crystal	symmetry	system	theory	remark	total magnetic moment per atom [μB per atom]
LiCrTe2	P-3m1, no. 164	-	TASK	-	0.75
Fe2Co3Mn4	C2/m	on the lattice of Fe2Co3Pt4	PBEsol	-	2.40
Nb3Cr3C2N4	P3m1, no. 156	-	PBEsol+SOC	-	0.51
YCr2Si2	I4/mmm, no. 139	+2% biaxial strain in the (001) plane, other dimensions held	r²SCAN	-	0.00
Mn	Im-3m, no. 229	at 10 GPa	r²SCAN	doubtful	1.21
IrMn	P4/mmm	+1.5% biaxial strain in the (001) plane	PBEsol	-	0.00
VHf2SeS5	Cm, no. 8	at 3 GPa	rVV10	-	0.12
RuInF6	R-3m, no. 166	-	HSE06	not the ground state	0.38
BaFePtO6	P-31c, no. 163	spins ferromagnetic	LDA	-	0.24
TiCoAl	P-62m, no. 189	-	LDA	-	0.02
Mn2IrCo2PdGa2	P-4m2, no. 115	-	BEEF-vdW	-	1.14
CrMo4Ni	P3m1	on the lattice of WMo4Ni	BEEF-vdW	-	0.16
SmAuO3	Pm-3m, no. 221	-	PBEsol	-	1.09
MoSnTe4	Cmc2_1, no. 36	on the lattice of ZrSnTe4	r²SCAN+rVV10	-	0.22
KFeSe2	C2/c	+1.5% biaxial strain in the (001) plane	HSE06	-	0.00
Ce2Rh3Al	R-3m	on the lattice of La2Rh3Al	r²SCAN	-	0.28
Mn4AuC2As	P-6m2, no. 187	-	r²SCAN+rVV10	-	1.24
Nb6Fe7	R-3m	at 2 GPa	r²SCAN	-	0.91
Co4Cu3	R-3m, no. 166	-	r²SCAN	-	1.01
Co4NiPd3	R-3m, no. 166	-	PBEsol	-	1.11
WCrPt2	Cmmm, no. 65	-	rSCAN	not the ground state	0.67
Hf3Fe	P4/mmm, no. 123	-	r²SCAN	-	0.15
Fe6GaGe	P-6m2, no. 187	-3% biaxial strain in the (0001) plane	PBEsol	-	1.47
Ti3VCr2N2	P-3m1, no. 164	-	r²SCAN	doubtful	0.61
HfCrAl6	P4/mmm	-	HSE06	-	0.32
FeS6F2	P-1, no. 2	spins alternating (001) planes	HSE06	-	0.00
IrCo8	I4/mmm	at 16 GPa	vdW-DF-cx	-	1.25
CrIr2Ni9	P4/mmm, no. 123	-	LDA	-	0.19
Y2Mn3FeSi4	P-4m2, no. 115	+3% shear strain between [001] and [110]	EV93	-	0.63
Ca2Co2Cu	Immm	-	AM05	-	0.33
Hf2FeSi	Cmcm, no. 63	-	HSE06	doubtful: it relaxed to a cell whose proportions differ from the given one's by over 8%	0.31
PdPtNi6	P-6m2, no. 187	spins ferromagnetic	LDA	-	0.57